- β-Si3N4(0001) with 6.0 NH2 and 6.0 NH per nm², band of the rock of CH3 bonded to Si (the highest in wavenumber of 4 such; 2 modes per cell) at the reacting site after the step N-H* + SiMe3(NMe2) → N-SiMe2(NMe2)* + CH4, 1.5 nm² cell: r2SCAN+rVV10 (remark: such values missed their lab check in r2SCAN+rVV10; the product may have lower forms) intensity-weighted band center in the harmonic approximation 848 cm⁻¹, vibrational wavenumber in the harmonic approximation with hydrogen exchanged for deuterium 745 cm⁻¹
- interstitial H in amorphous In-Ga-Zn oxide (In:Ga:Zn = 4:1:1), 174-atom sample no. 3, Fermi level at the conduction band minimum, against ½H2: HSE06 (relaxed in HSE06) (remark: a learned potential made the glass; the activation energy is too high, to judge by measurements) formation plus migration energy for long-range diffusion, from the lowest-energy site, charge state +1 0.09 eV
- substitutional La at the Al site in amorphous Al₂O₃ between two Mo(110) electrodes, 2.7 Å from the electrode's outer plane at interface 1, at a site bonded to 4 O, 8.9×10¹³ per cm²: DFT (PBEsol) (remark: one site in one model; includes a wider rearrangement of the stack; not checked against measurements) formation energy at the electrode's Fermi level (against double hcp La and fcc Al) -0.90 eV
- an O vacancy near the interface of amorphous Al2O3 on amorphous InGaZn4O7, 0.2 Å into the amorphous Al2O3 from interface 1, total charge 0, reaction: the O vacancy + H2 → 2 H on its cations: DFT (r2SCAN) (remark: one path at one site in one model; only H's modes are counted; not checked against measurements) ΔZPE of the forward barrier for H -0.056 eV, zero-point vibrational energy (ZPVE) correction to the forward barrier height, deuterium case -0.040 eV, zero-point contribution to the barrier of the back reaction with hydrogen -0.037 eV, zero-point vibrational energy correction to the reverse activation barrier, deuterium isotope -0.026 eV, ZPE correction to ΔE_rxn with ordinary hydrogen (protium) -0.019 eV, ΔZPE of reaction for D -0.014 eV
- single Ca interstitial in amorphous sp² BN, charge 0, mean over cells' lowest sites: PBEsol on r2SCAN geometries (remark: not checked against measurements; the glass is a bond-switching model; the guest binds to a flaw of the glass in some cells; the glass settled further in some cells) formation energy in the Ca-rich limit (bulk Ca reference) -2.56 eV, solution energy relative to a free Ca atom -4.67 eV
- [In(SO₄)₂(H₂O)₄]- in aqueous media, octahedral, singlet, ligand bound by 2 sulfuryl O; ligand, in any protonation state: sulfate: B3LYP-D4/C-PCM with no outer waters O–H bond length for the most positively charged H 0.972 Å, zero-point energy (ZPE) 355.4 kJ mol⁻¹, ligancy of In 6
- aqueous conversion of [In(NO3)(H2O)5]²⁺ (octahedral, singlet, ligand bound by 1 O) to [In(NO3)(H2O)6]²⁺ (capped trigonal prismatic, singlet, ligand bound by 1 O), balanced by liquid water; ligand, in any protonation state: nitrate: ωB97M-V/SMD//B3LYP-D4 with no outer waters (remark: not checked against measurements) Gibbs energy change under standard-state conditions at 25 °C 8.6 kJ mol⁻¹
- adsorbate-free InN(101̄0), reaction SiH4(g) → SiH3* + H* (dissociative adsorption; SiH3 goes to the N atom and H to the In atom) at two bonded surface atoms (bare In and bare N), 1.61 nm² cell: rev-vdW-DF2//r2SCAN+rVV10 (remark: not checked against measurements) adsorption energy before reaction, E(adsorbed) − E(separated) -0.37 eV, energy of the product relative to the separated reactants -2.33 eV